α-Fe2O3 by r²SCAN+U => largest altermagnetic splitting between spin-up and spin-down bands 0.47 eV, average altermagnetic spin splitting 0.081 eV, E(lowest non-altermagnetic order) − E(lowest altermagnetic order) 69.9 meV per magnetic atom
CoPd5Ge3 (Pmm2) by r2SCAN => net magnetic moment μ 0.00 μB/atom
GaVO3 (P-1) by r²SCAN+U => net magnetic moment μ 0.00 μB/atom
CsK4BaMg8Ga8(NO)F48·2H2O (P1) by r2SCAN => E_hull (compound itself excluded from the hull) 25 meV/atom
CrO(PO4) (P4/n) by r²SCAN+U => calculated minimum direct band gap 1.94 eV
Fe2V2O7 (C2/c) by r²SCAN+U => theoretical density 3.61 g/cm^3, E_hull (compound itself excluded from the hull) 23 meV/atom
Sr2FeH6 (Fm-3m) by r2SCAN => modulus of rigidity 37 GPa, elastic modulus 92 GPa
Hf6GaPb (Fm-3m) by r2SCAN => cell volume per atom 21.0 Å³ per atom